{"compound": "wurtzite AlN", "space_group": "P63mc, no. 186", "system": "B–B complex (B_Al–B_Al), charge +1, spin 1/2, about C1 symmetry, nucleus: N with 1 B at 1.60 Å and 2 Al at 1.94 to 1.96 Å, with the most spin", "method": "HSE06 hybrid DFT", "isotropic part of the nitrogen-14 hyperfine tensor [MHz]": 28.0, "¹⁴N dipolar HFCC A_dip (A∥ = A_iso + 2A_dip) [MHz]": 37.7, "¹⁴N nuclear quadrupole coupling constant [MHz]": 4.93, "ηQ": 0.44, "Voronoi spin population of the atom [electrons]": 0.808, "s-projected spin magnetization within the atom's PAW sphere [electrons]": 0.020}
{"compound": "h-BN", "system": "vacancy–C complex (V_N–C_N), at the measured lattice, charge +1, spin 1/2, about Cs symmetry, nucleus: N with 3 B at 1.44 to 1.45 Å, 2.58 Å from the atom with the most spin", "method": "PBEsol on HSE06 geometries", "isotropic part of the nitrogen-14 hyperfine tensor [MHz]": 0.34, "¹⁴N dipolar HFCC A_dip (A∥ = A_iso + 2A_dip) [MHz]": 1.63, "¹⁴N nuclear quadrupole coupling constant [MHz]": -0.37, "Voronoi spin population of the atom [electrons]": 0.032}
{"compound": "wurtzite GaN", "space_group": "P63mc, no. 186", "system": "Ge–Fe complex (Ge_Ga–Fe_Ga), charge +1, spin 5/2, about Cs symmetry, nucleus: N with 1 Ge at 1.88 Å, 2 Ga at 1.98 Å and 1 Fe at 2.01 Å, 2.01 Å from the atom with the most spin", "method": "r2SCAN on HSE06 geometries", "remark": "in a test radical the isotropic part was over 25% off the all-electron value", "isotropic part of the nitrogen-14 hyperfine tensor [MHz]": 5.92, "¹⁴N dipolar HFCC A_dip (A∥ = A_iso + 2A_dip) [MHz]": 1.06}